DFT results

GaAl4N2As3 in R3m
functional: LDA
remark: doubtful: it includes the strain energy of another functional's geometry
formation energy: -0.48 eV per atom

BaLaAgS<sub>3</sub> in Cmcm, [001] axis strained uniaxially by +1.5%
functional: HSE06
calculated band gap: 2.69 eV

In<sub>3</sub>Al<sub>2</sub>GaSb<sub>6</sub> in C2/m
functional: PET-OMat-S (machine-learned potential)
shear modulus (Hill average): 10.57 GPa
Young's modulus (Hill average): 29.58 GPa
Poisson's ratio (Hill average): 0.400
longitudinal speed of sound in a polycrystal: 3.181 km/s
transverse speed of sound in a polycrystal: 1.301 km/s
elastic Debye temperature: 146.9 K

BaAu<sub>2</sub>Ga in R-3m
functional: SCAN
formation energy: -0.72 eV per atom

Ti<sub>3</sub>CN<sub>2</sub> in Immm
functional: r2SCAN
lattice constant a: 3.013 Å
lattice constant b: 4.255 Å
lattice constant c: 9.065 Å
density: 5.248 g/cm³
mean distance to the nearest neighbour: 2.121 Å

GeSi<sub>5</sub>C<sub>6</sub> in C222
functional: HSE06
calculated band gap: 2.33 eV

ZnRhIn<sub>2</sub> in P4/mmm
functional: PBEsol
elastic constant C44: 46.55 GPa
Drude plasma energy (mean over directions): 5.519 eV
Drude plasma energy (in the basal plane): 5.812 eV
Drude plasma energy (along c): 4.882 eV
resistivity times mean free path, ρλ (mean over directions): 12.94 10⁻¹⁶ Ω m²
resistivity times mean free path, ρλ (in the basal plane): 11.71 10⁻¹⁶ Ω m²

GaAl<sub>3</sub>N<sub>2</sub>P<sub>2</sub> in P3m1, ε<sub>biax</sub> = +1.5% in the (0001) plane
functional: PBEsol
remark: without LO-TO splitting
highest zone-center phonon: 680 cm⁻¹

Cs<sub>3</sub>K<sub>2</sub>AuSb<sub>2</sub> in R-3m, ε<sub>biax</sub> = -1.2% in the (0001) plane
functional: PBEsol
static dielectric constant: 13.6

ZrIrCu in Cmcm
functional: OFR2
volume: 16.1 Å³ per atom

TaTe4 in P4/mcc, +1.6% uniaxial strain along [001], other dimensions held
functional: optB88-vdW
lowest optical phonon at the zone centre (negative if imaginary): 34.38 cm⁻¹

Zr<sub>4</sub>GaSiC<sub>2</sub> in P-6m2
functional: PET-OMAD-S (machine-learned potential)
remark: without LO-TO splitting
highest zone-center phonon: 577 cm⁻¹

RuPtP in F-43m
functional: r2SCAN
electron-phonon coupling constant λ: 0.225
electrons' mean free path at 300 K: 20.34 nm

Ta<sub>5</sub>ZrC<sub>3</sub> in P3m1
functional: r2SCAN+D3(BJ)-ATM
density of states within about 0.2 eV of the Fermi level: 0.390 states/eV per atom

RbAuS in P-6m2
functional: MS2
density of states within about 0.2 eV of the Fermi level: 0.063 states/eV per atom

LaAg<sub>2</sub>Al<sub>2</sub> in I4/mmm, ε<sub>biax</sub> = -0.75% in the (110) plane
functional: r2SCAN
strain normal to the (110) plane: 0.834 %

RbNaMg<sub>2</sub>P<sub>2</sub> in P4mm
functional: TPSS
remark: doubtful
hole mass (harmonic mean over directions): 0.745 m_e

Ti3Mn in Immm, at 1.5 GPa
functional: PBEsol
remark: without LO-TO splitting
highest zone-center phonon: 276 cm⁻¹

Cd2SeTe in R-3m
functional: PBEsol
formation energy: -0.35 eV per atom

MgPb4S5 in R-3m
functional: r2SCAN
electron effective mass: 0.28 electron masses

BaSrGa<sub>4</sub>O<sub>8</sub> in P-31m, cell parameters taken from BaSrAl<sub>4</sub>O<sub>8</sub>
functional: RS-DDH
calculated smallest direct gap: 6.114 eV

Zn<sub>4</sub>S<sub>2</sub>SeTe in Pm
functional: vdW-DF3-opt1
calculated band gap: 0.80 eV

Pb<sub>3</sub>SeTe<sub>2</sub> in Immm
functional: r2SCAN
volume: 33.1 Å³ per atom

CaCo<sub>2</sub>O<sub>6</sub> in P-31m
functional: PBEsol
remark: without LO-TO splitting
highest zone-center phonon: 671 cm⁻¹